LDA + Kubo-Greenwood on PBEsol geometries gives Co₅₀Mo₅₀ as a non-crystalline solid (melt-quenched, moments started parallel, atoms fixed, no phonons) (remark: the same calculation in PBEsol missed its lab check on glasses; a learned potential made the glass) a spin-up residual resistivity, up being parallel to the initial moments of 210 uOhm cm and a ρ_res of the spin channel opposite to the starting moments alone of 210 uOhm cm.
r2SCAN + Kubo-Greenwood on PBEsol geometries predicts that random vacancies on the Al sublattice of AlRu (Pm3̄m, no. 221) (2.8 per 100 lattice sites, i.e. 6% of the Al sublattice, ferromagnetic initialization, static lattice, directionally averaged) (remark: this functional tends to overestimate metals' moments; relaxed without spin) has a residual electrical resistivity of the up-spin subband alone (initial moments taken as spin up) of 31 uOhm cm and a single-spin-channel residual resistivity ρ0 (spin antiparallel to the initial magnetisation) of 51 uOhm cm.
PBEsol + Kubo-Greenwood predicts that Cr₃Si as a non-crystalline solid (melt-quenched, moments started parallel, atoms fixed, no phonons) (remark: this method missed its lab check on glasses; from only one cell; a learned potential made the glass) has a spin-up residual resistivity, up being parallel to the initial moments of 290 uOhm cm and a ρ_res of the spin channel opposite to the starting moments alone of 280 uOhm cm.